At the HISS level, the (010) surface of AgSn2As3 (Cc) (12.8 Å film) (remark: doubtful: it includes the strain energy of another functional's geometry) shows a surface energy σ of 0.53 J/m².

According to HSEsol, the (11-20) face of SrYAu2Zn2 (P-3m1) (slab thickness = 9.1 Å) (remark: doubtful) has a density of states within about 0.2 eV of the Fermi energy of 0.608 states/eV per atom.

At the r2SCAN+rVV10 level, a neutral selenium vacancy (VSe) (site 5 of 5) in W2Mo3S5Se5 (Cm) (relative to the pure elements, supercell of 30 atoms) shows a defect formation energy of 2.88 eV.

At the DD-RSH-CAM level, ScGeNbO6 (P4_2nm) shows a calculated largest energy gap near the Fermi level of 4.795 eV and a calculated E_LUMO − E_HOMO of 4.795 eV.

According to r²SCAN, CaV2O5 (Pmmn) has a largest single-site spin moment (m_max) of 0.979 μ_B.

At the GGA-PBEsol level, a slab model of the (100) surface of MnGe4Se5 (thickness ≈ 9 Å) shows a largest single-site spin moment (m_max) of 4.099 μ_B.

According to HISS, the (11-20) surface of BaVF6 (R-3m) (7.4 Å film) has a net magnetic moment μ of 0.12 μB per atom.

At the BEEF-vdW level, iron on the boron site (FeB) in c-BAs (1 out of 27) shows a total spin moment per cell of 1 μ_B and a largest single-site spin moment (m_max) of 1.049 μ_B.

According to MACE-MPA-0+D3(BJ) (machine-learned potential), a 2D sheet of ordered SnS1.5Se0.5 (Cm) (thickness 1 layer) has a cleavage energy of 0.37 J/m².

According to vdW-DF3-opt2, ZrTi2Ir (Ama2) has a density of states within about 0.4 eV of the Fermi energy of 1.349 states/eV per atom.

According to SCAN+rVV10, Au substituting for Pt (next to 8 Co and 4 Pt) in Co4Pt5 (I4/mmm) (1 in 15) (remark: doubtful) has a total spin moment per cell of 29.4 μ_B.

According to PET-MAD-S 1.6+D3(BJ) (machine-learned potential), a neutral magnesium self-interstitial (Mg_{i}) in MgSn3Zn2O6 (Pmm2) (relative to the pure elements, supercell of 24 atoms) has a defect formation energy of -0.13 eV.

At the GGA-PBEsol level, a neutral nickel vacancy (VNi) in NiAgAl3 (R3m) (relative to the pure elements, supercell of 35 atoms) shows a defect formation energy of 0.88 eV.

According to r²SCAN, the (001) surface of FeNi2 (Cmcm) (3.5 Å film) has an average nearest-neighbor distance ⟨d_NN⟩ of 2.399 angstrom, a film thickness (nucleus to nucleus) of 1.783 angstrom and a shortest interatomic distance of 2.383 angstrom.

According to vdW-DF3-opt2, the (100) face of CaRu2GeAs (I4mm) (slab thickness = 4.2 Å) has a density of states within about 0.2 eV of the Fermi energy of 1.022 states/eV per atom.

At the r²SCAN level, ordered MgS0.5Te0.5 (I-42d) shows an E_f of -1.33 eV per atom.